Computed values

With PBEsol ΔSCF on r2SCAN+rVV10 geometries, we obtain for a surface W atom (bonded to 10 W, and to 2 Cl of the adsorbate; 0.1 Å above the adsorbate-free surface's top heavy atom) beside reacted InCl3 (split into In (on W) and 3 × Cl (on W)) on clean W(110) surface (coverage 0.88 per nm²) (remark: its lab check passed, but had no case like this; other products may be lower) a core-level W 4f7/2 binding energy (from the Fermi level, calibrated to one measured line) of 31.38 eV and a core-level W 4f7/2 binding-energy shift (relative to the substrate's own line) of -0.01 eV.